## 4H-carborundum (No. 186), Ir in an interstitial position (Ir_i), 4H polytype, charge 0, spin 1/2, about C1 symmetry, nucleus: Si with 3 C at 1.81 to 2.03 Å and 1 Ir at 2.14 Å, 2.87 Å from the atom with the most spin
HSE results
remark: the isotropic part lacks core polarization
smallest-magnitude principal value of the ²⁹Si hyperfine tensor: -63.6 MHz
²⁹Si principal hyperfine coupling constant (intermediate in magnitude): -65.2 MHz
²⁹Si A-tensor eigenvalue of greatest magnitude: -76.6 MHz

## diamond cubic elemental silicon, Bi–Zn complex (Bi_Si–Zn_Si), charge 0, spin 1/2, about Cs symmetry, nucleus: Si with 4 Si at 2.35 to 2.36 Å, 3.76 Å from the atom with the most spin
HSE results
remark: probably depends on the cell's size; the isotropic part lacks core polarization
smallest-magnitude principal value of the ²⁹Si hyperfine tensor: -6.52 MHz
²⁹Si principal hyperfine coupling constant (intermediate in magnitude): -6.94 MHz
²⁹Si A-tensor eigenvalue of greatest magnitude: -21.6 MHz